- Al6 Pd5 Rh1 (#65): DFT-r2SCAN unscreened free-carrier plasma energy ħω_p 6.82 eV, lowest principal unscreened plasma frequency 6.65 eV, lowest-energy plasmon 18.95 eV, −ε′/ε″ (633 nm) 2.3, absorptance averaged over the solar spectrum in the opaque limit 28 %, visible light transmittance of a 10 nm film 67 %
- Mg8 Pt1 Sn2 (#71): DFT-r2SCAN unscreened free-carrier plasma energy ħω_p 4.19 eV, lowest principal unscreened plasma frequency 3.54 eV, lowest-energy plasmon 12.34 eV, −ε′/ε″ (633 nm) 0.07, absorptance averaged over the solar spectrum in the opaque limit 35 %, visible light transmittance of a 10 nm film 10 %